Computed values

According to r2SCAN+rVV10, Ta2O3 (R-3) has a volume of 13.5 Å³/atom.
At the DFT-r2SCAN level, V6ZnIn (P4/mmm) shows a density of 6.80 g/cm³, an energy above competing phases of 39 meV/atom, a cohesive energy of 3.99 eV/atom and a states at Fermi level of 0.99 per eV per atom.